An In atom (bonded to 5 O; to 6 O without the defect; 2.54 Å from the defect) at an O vacancy (charge +2; the missing O was bonded to 1 In, 2 Ga and 1 Zn; nearest metals Zn at 2.2 Å, Ga at 2.3 Å, Ga at 2.3 Å, In at 2.5 Å and Ga at 3.3 Å) in amorphous In-Ga-Zn oxide (In:Ga:Zn = 2:3:1) was studied in DFT-r2SCAN (remark: not checked against measurements; a learned potential made the glass; includes a lasting rearrangement of the glass; without the cell's charged background, about 0.2 eV higher per unit of positive charge; with the core hole its sign may differ), where its initial-state contribution to the In 1s binding energy shift from the average over In atoms in the defect-free film equals 0.16 eV and its In 1s binding energy shift without final-state effects, relative to the same atom in the absence of the defect equals 0.40 eV.

An In atom (bonded to 5 O and 1 H; to 5 O without the defect; 1.98 Å from the defect) at interstitial H (charge -1; as H on metal; nearest metals Zn at 1.7 Å, In at 2.0 Å, Zn at 2.5 Å, Zn at 3.2 Å and In at 3.3 Å) in amorphous indium-zinc oxide (5:1 In:Zn) was studied in DFT-r2SCAN (remark: not checked against measurements; a learned potential made the glass; usually not the lowest form at this charge; without the cell's charged background, about 0.2 eV higher per unit of positive charge; with the core hole its sign may differ), where its initial-state contribution to the In 1s binding energy shift from the average over In atoms in the defect-free film equals -0.28 eV and its In 1s binding energy shift without final-state effects, relative to the same atom in the absence of the defect equals -0.11 eV.

Within DFT-r2SCAN, an In atom (bonded to 5 O; to 6 O without the defect; 3.78 Å from the defect) at an O vacancy holding one H (charge +1; as H on metal; the missing O was bonded to 3 In and 1 Zn; nearest metals In at 2.1 Å, Zn at 2.4 Å, In at 2.6 Å, In at 2.7 Å and In at 3.0 Å) in amorphous In-Zn oxide (In:Zn = 2:1) (remark: not checked against measurements; a learned potential made the glass; includes a lasting rearrangement of the glass; without the cell's charged background, about 0.2 eV higher per unit of positive charge; with the core hole its sign may differ) is found to have an initial-state contribution to the In 1s binding energy shift from the average over In atoms in the defect-free film of -0.27 eV and an In 1s binding energy shift without final-state effects, relative to the same atom in the absence of the defect of 0.15 eV.